Simulation summary

| crystal | space group | case | theory | remark | result |
|---|---|---|---|---|---|
| MgO (magnesium monoxide) | No. 225 | (V_{O} + Li_{Mg}) complex, lowest formation energy configuration for each q | HSE06 | the supercell may bias an open shell's anisotropy; not checked against measurements | change in defect formation energy at -1.5% volumetric strain under hydrostatic deformation, charge state 0 10 meV; change in defect formation energy at +1.5% volumetric strain under hydrostatic deformation, charge state 0 -18 meV; formation energy relative to the unstrained crystal at -2% biaxial strain in the (001) plane, most stable orientation, defect charge 0 -20 meV; formation energy relative to the unstrained crystal at +2% biaxial strain in the (001) plane, most stable orientation, defect charge 0 -77 meV; ΔE_form (-1% strain, uniaxial stress ∥ [110], q = 0, most stable orientation) 0 meV; ΔE_form (+1% strain, uniaxial stress ∥ [110], q = 0, most stable orientation) -15 meV |
| c-boron nitride | - | vanadium substituting for boron, lowest formation energy configuration for each q | HSE06 | not checked against measurements | change in defect formation energy at -1.5% volumetric strain under hydrostatic deformation, charge state 0 418 meV; change in defect formation energy at +1.5% volumetric strain under hydrostatic deformation, charge state 0 -408 meV; formation energy relative to the unstrained crystal at -2% biaxial strain in the (001) plane, most stable orientation, defect charge 0 857 meV; formation energy relative to the unstrained crystal at +2% biaxial strain in the (001) plane, most stable orientation, defect charge 0 -858 meV; ΔE_form (-1% strain, uniaxial stress ∥ [110], q = 0, most stable orientation) 213 meV; ΔE_form (+1% strain, uniaxial stress ∥ [110], q = 0, most stable orientation) -220 meV |
| diamond cubic elemental silicon | No. 227 | Tl_{Si} center, lowest formation energy configuration for each q | HSE06 | - | change in defect formation energy at -1.5% volumetric strain under hydrostatic deformation, charge state 0 117 meV; change in defect formation energy at +1.5% volumetric strain under hydrostatic deformation, charge state 0 -115 meV; formation energy relative to the unstrained crystal at -2% biaxial strain in the (001) plane, most stable orientation, defect charge 0 118 meV; formation energy relative to the unstrained crystal at +2% biaxial strain in the (001) plane, most stable orientation, defect charge 0 -268 meV; ΔE_form (-1% strain, uniaxial stress ∥ [110], q = 0, most stable orientation) -1 meV; ΔE_form (+1% strain, uniaxial stress ∥ [110], q = 0, most stable orientation) -71 meV |
| monoclinic hafnium(IV) oxide | No. 14 | (Si_{Hf} + N_{O}) complex, lowest formation energy configuration for each q | HSE06 | not checked against measurements | ΔE^f (q = +3, EF = Ev, hydrostatic, ΔV/V0 = -1.5%) -52 meV; ΔE^f (q = +3, EF = Ev, hydrostatic, ΔV/V0 = +1.5%) 3 meV; formation enthalpy change of the defect in charge state +3 with -2% equibiaxial strain in the (001) plane, Fermi energy at the valence-band edge -91 meV; formation enthalpy change of the defect in charge state +3 with +2% equibiaxial strain in the (001) plane, Fermi energy at the valence-band edge -168 meV; strain-induced shift in formation energy for charge state q = +3 with EF at the valence band maximum, uniaxial stress along [100], ε = -1% -3 meV; strain-induced shift in formation energy for charge state q = +3 with EF at the valence band maximum, uniaxial stress along [100], ε = +1% -13 meV |